First-principles data

Compound; Case; Theory; Remark; Thermodynamic threshold (T = 0 K) [eV]
gas-phase dissociative ionization e⁻ + Ir(hfac)(cod) → Ir(cod)⁺ + hfac + 2 e⁻; cod: 1,5-cyclooctadiene, hfac: hexafluoroacetylacetonato; PBE0-D3(BJ)//ωB97X-D3(BJ); not checked against measurements; 11.18
gas-phase dissociative electron attachment e⁻ + WF5(NHMe) → WF5⁻ + NHMe; -; B2GP-PLYP-D3(BJ)//ωB97X-D3(BJ); not checked against measurements; 1.16
gas-phase ion-pair formation e⁻ + SnCl3(OiPr) → SnCl3⁻ + OiPr⁺ (rearranged) + e⁻; -; B2GP-PLYP-D3(BJ)//ωB97X-D3(BJ); not checked against measurements; 4.69
gas-phase dissociative ionization e⁻ + Ge(NHMe)4 → Ge(NHMe)3⁺ + NHMe + 2 e⁻; -; r2SCAN-D4//ωB97X-D3(BJ); not checked against measurements; 8.87